Calculations on the silver aluminum gallium selenide Ag₂AlGaSe₄ (space group I4̄) with MACE-MPA-0 (machine-learned potential) yield a transverse sound velocity vt of the polycrystalline aggregate of 1.773 km s⁻¹ and a ΘD (elastic) of 201.4 K.

Calculations on CoNiPt6Si8 (space group Cm) with PET-OMat-S (machine-learned potential) yield a transverse sound velocity vt of the polycrystalline aggregate of 2.518 km s⁻¹ and a ΘD (elastic) of 344.9 K.

Calculations on the magnesium zinc aluminum selenide MgZnAl₄Se₈ (space group F4̄3m) with DFT-PBE yield a transverse sound velocity vt of the polycrystalline aggregate of 2.598 km s⁻¹ and a ΘD (elastic) of 304.9 K.

Calculations on ReMo₃Sb₂S₄ (space group Pm) with MACE-MPA-0 (machine-learned potential) yield a transverse sound velocity vt of the polycrystalline aggregate of 2.620 km s⁻¹ and a ΘD (elastic) of 323.9 K.